First-principles data

[PET-OMAD-S (machine-learned potential)] NiAs-type MgSe (P63/mmc): volume = 20 A^3/atom
[SCAN+rVV10] SbH (P21/m): volume = 21 A^3/atom
[PET-OMAD-S (machine-learned potential)] Mg1 P4 Si2 Zn1 (I-4): volume = 20 A^3/atom
[GGA-PBEsol] Al1 Ga3 O8 Zn2 (R-3m), +3% biaxial strain in the (0001) plane: volume = 11 A^3/atom
[AM05] Au4 La1 Sb1 (F-43m): volume = 21 A^3/atom
[DFT-LDA] CuAuIn4 (P4/mmm): volume = 21 A^3/atom
[r²SCAN] Cl1 I1 Na1 (P1): volume = 33 A^3/atom
[GGA-PBEsol] Hf1 O4 Sn1 (I-4m2): volume = 14 A^3/atom
[GGA-PBEsol] In2 Lu3 Y1 Zn2 (I4mm): volume = 22 A^3/atom
[r2SCAN-L] Ba1 O8 Sr1 W2 (I-4m2): volume = 18 A^3/atom
[PET-OMAD-S (machine-learned potential)] Ga1 Ir2 Sc3 (P4/mmm): volume = 17 A^3/atom
[GGA-PBEsol] As1 Au1 Cs2 (Cmcm), +1.5% biaxial strain in the (001) plane: volume = 36 A^3/atom